Calculated properties

With PBEsol, we obtain for Ag2MnSnS4 (I-4) a net spin moment of 0.0 μB/atom.
With LDA (VWN), we obtain for Re7Fe (Fm-3m) (using the Mn7Fe cell parameters) a net spin moment of 0.0 μB/atom.
Calculations on TiNb3CrN5 (Imm2) with r2SCAN yield a net spin moment of 0.2 μB/atom.
Calculations on Rh5Mn (P4/mmm) with PBEsol yield a net spin moment of 0.0 μB/atom.
Calculations on MnAl (P4/mmm) with WC yield a net spin moment of 1.1 μB/atom.
With PBEsol, we obtain for CrTa2NbN4 (R3m) (remark: doubtful: this method may have relaxed the cell to another structure than the given one) a net spin moment of 0.0 μB/atom.
Calculations on MgV3Fe8 (R3m) (on the lattice of MgTa3Fe8) with PBEsol (remark: doubtful) yield a net spin moment of 0.8 μB/atom.
Calculations on RhCo6 (C2/m) ((001)-plane biaxial strain: +1.5%, cell clamped out of plane) with r2SCAN yield a net spin moment of 1.8 μB/atom.
Calculations on VS2 (Pa-3) (AFM ↑↑↓↓) with PBEsol+U+SOC yield a net spin moment of 0.0 μB/atom.
With r2SCAN, we obtain for CuFe3Ni3 (R3m) a net spin moment of 1.5 μB/atom.
With PBEsol, we obtain for ordered MoTaS2.5Te1.5 (P3m1) (remark: doubtful) a net spin moment of 0.0 μB/atom.
Calculations on ScTi2Cr3 (P4/mmm) (+3.6% (001) biaxial strain) with PBEsol (remark: doubtful) yield a net spin moment of 0.0 μB/atom.
Calculations on MnNi6Ga (P4/mmm) (uniaxial [001] strain of -2.4%, laterally clamped) with PBEsol yield a net spin moment of 0.6 μB/atom.
Calculations on Nb4CrFeB4 (P4/m) with PBEsol yield a net spin moment of 0.2 μB/atom.
With LDA (VWN), we obtain for RuCo5Cu2 (Immm) ([001], [100] shear strain component = +3%) a net spin moment of 1.0 μB/atom.
With r2SCAN, we obtain for MnPd8 (I4/mmm) (ferromagnetic) a net spin moment of 0.8 μB/atom.
With GAM, we obtain for NaVO2 (P2/c) a net spin moment of 0.0 μB/atom.
With HSE06, we obtain for MnRh2Sb (I4/mmm) a net spin moment of 1.2 μB/atom.
With mBEEF, we obtain for Co2Cu3Al4 (Pmmm) a net spin moment of 0.4 μB/atom.
Calculations on Cu2MnGeS4 (I-42m) ((001)-plane biaxial strain: +2%, cell clamped out of plane) with HSE06 yield a net spin moment of 0.6 μB/atom.
With DD-RSH-CAM, we obtain for MnTiCl6 (R-3) ([11-20], [0001] shear strain component = +1.12%) a net spin moment of 0.6 μB/atom.
With rev-vdW-DF2, we obtain for CoPt2Pd3 (R32) a net spin moment of 0.7 μB/atom.
With PBEsol, we obtain for Mn2ZnGa (P4/mmm) a net spin moment of 1.3 μB/atom.
With HSE06, we obtain for Rb2MgMnF6 (P4/mmm) (remark: not the ground state) a net spin moment of 0.5 μB/atom.
Calculations on Mo2Ag3Co3 (Amm2) ([010] axis strained uniaxially by +3%) with PBEsol yield a net spin moment of 0.0 μB/atom.
In the lab, unstrained MnB (Pnma) shows a saturation moment per atom of 0.96 μB (0 K). With optPBE-vdW, we obtain for FeB-type MnB (Pnma) ([010] axis strained uniaxially by -0.75%) a net spin moment of 0.9 μB/atom.
With HSE06, we obtain for TiNiPb (F-43m) (on the lattice of TiPtPb) a net spin moment of 0.0 μB/atom.
With r2SCAN, we obtain for CaMn2P2 (I4/mmm) (-1% (001) biaxial strain) a net spin moment of 0.6 μB/atom.
Calculations on Fe2Ni (Immm) ((010)-plane biaxial strain: +2%, cell clamped out of plane) with r2SCAN (remark: doubtful: it relaxed to a cell whose proportions differ from the given one's by over 8%) yield a net spin moment of 2.2 μB/atom.
Calculations on PrFe2C2 (I4/mmm) with optPBE-vdW yield a net spin moment of 0.0 μB/atom.
Calculations on ZnMnAsO (P4/nmm) (ferromagnetic alignment) with r2SCAN yield a net spin moment of 1.1 μB/atom.
Calculations on Co3Pt (I4/mmm) (-4.5% uniaxial strain along [001]) with r2SCAN yield a net spin moment of 1.5 μB/atom.